Q: What does HSE06 give for CoRhAl in P3m1?
A: The density of electronic states g(E) within roughly 0.2 eV on either side of the Fermi level is 0.325 states/eV per atom, the degree of spin polarisation around EF is 12.09 % and the highest spin magnetic moment among all atomic sites is 2.265 μB.

Q: What does GGA-PBEsol give for FeMnNi3 intermetallic in Cmcm, no. 63 (at a pressure of 2.5 GPa) (remark: doubtful: it relaxed to a cell whose proportions differ from the given one's by over 8%)?
A: The density of electronic states g(E) within roughly 0.2 eV on either side of the Fermi level is 1.103 states/eV per atom, the degree of spin polarisation around EF is 0.19 % and the highest spin magnetic moment among all atomic sites is 2.565 μB.

Q: What does GGA-PBEsol give for Ta2CrZn intermetallic in P4/mmm, no. 123?
A: The density of electronic states g(E) within roughly 0.2 eV on either side of the Fermi level is 0.445 states/eV per atom, the avg. Fermi velocity vF is 2.854 10⁵ m/s, the G_Hill is 68.23 GPa, the VRH-averaged elastic modulus E is 183.8 GPa, the elastic tensor component C11 is 322.1 GPa and the elastic tensor component C12 is 145.8 GPa.

Task: estimate the BLYP result for ordered Hf1.5Ti0.5Ru in Amm2, no. 38.
Answer: density of electronic states g(E) within roughly 0.2 eV on either side of the Fermi level 0.913 states/eV per atom

Q: What does SCAN+rVV10 give for manganese iron boride (MnFe2B4) in Immm, no. 71?
A: The density of electronic states g(E) within roughly 0.2 eV on either side of the Fermi level is 0.537 states/eV per atom, the degree of spin polarisation around EF is -49.17 % and the highest spin magnetic moment among all atomic sites is 2.131 μB.

Task: estimate the LDA+SOC result for Ta2Mn3Al intermetallic in P4/mmm, no. 123 ((110) in-plane biaxial strain of -3.6%).
Answer: density of electronic states g(E) within roughly 0.2 eV on either side of the Fermi level 1.007 states/eV per atom, highest spin magnetic moment among all atomic sites 0.600 μB and maximum on-site orbital magnetic moment (absolute value) 0.029 μB

Task: estimate the r2SCAN+D3(BJ) result for Nb3S4Se2 in P3m1, no. 156.
Answer: density of electronic states g(E) within roughly 0.2 eV on either side of the Fermi level 0.896 states/eV per atom

Task: estimate the GGA-PBEsol result for vanadium silicide (V7Si) in I4/mmm, no. 139.
Answer: density of electronic states g(E) within roughly 0.2 eV on either side of the Fermi level 1.358 states/eV per atom

Task: estimate the MGGAC result for Ni8AgAu intermetallic in P2/m, no. 10.
Answer: density of electronic states g(E) within roughly 0.2 eV on either side of the Fermi level 0.610 states/eV per atom, degree of spin polarisation around EF -50.93 % and highest spin magnetic moment among all atomic sites 0.807 μB

Task: estimate the TPSS result for SrPbZrVO6 in F-43m, no. 216.
Answer: density of electronic states g(E) within roughly 0.2 eV on either side of the Fermi level 0.330 states/eV per atom, degree of spin polarisation around EF 99.73 % and highest spin magnetic moment among all atomic sites 0.917 μB

Task: estimate the GGA-PBEsol result for La2O2Cl5 in Cmmm.
Answer: density of electronic states g(E) within roughly 0.2 eV on either side of the Fermi level 0.246 states/eV per atom

Q: What does GGA-PBEsol give for barium vanadium sulfide (BaVS3) in Cmc21, no. 36?
A: The density of electronic states g(E) within roughly 0.2 eV on either side of the Fermi level is 0.587 states/eV per atom, the degree of spin polarisation around EF is 77.62 % and the highest spin magnetic moment among all atomic sites is 0.526 μB.